With HSE06 on r²SCAN geometries, we obtain for vanadium impurity on silicon site at an intrinsic (vacancy-type) Frank partial dislocation in elemental silicon (space group Fd-3m, cubic) (Burgers vector 1/3⟨111⟩, line along ⟨110⟩, fault plane (111), core structure: 5/7 ring, with every atom fourfold, one defect per 15.4 Å of line) (remark: the same calculation in r2SCAN missed its lab check) a segregation energy to the dislocation with E_F at VBM + 0.17 eV, sign chosen so that positive means attraction of 2.34 eV and a segregation energy to the dislocation with E_F at VBM + 0.92 eV, sign chosen so that positive means attraction of 1.68 eV.